DFT results

Q: What does HSE06 on r2SCAN geometries give for C2/m β-Ga2O3 with 8.33% Nb-for-Ga substitution (3.2×10²¹ dopants per cm³) (neutral impurity under periodic boundary conditions, site surrounded by 6 O, site-symmetry group m (Cs), cell held at the undoped r2SCAN lattice, without spin-orbit coupling) (remark: not checked against measurements)?
A: The calculated mean energy of the second-lowest majority-spin Nb d level in the gap (above the valence band edge) is 4.30 eV, the calculated bottom of the second-lowest majority-spin Nb d level in the gap (above the valence band edge) is 4.18 eV, the calculated top of the second-lowest majority-spin Nb d level in the gap (above the valence band edge) is 4.36 eV, the filling of the second-lowest majority-spin Nb d level in the gap is 98 % and the share on Nb of the second-lowest majority-spin Nb d level in the gap is 80 %.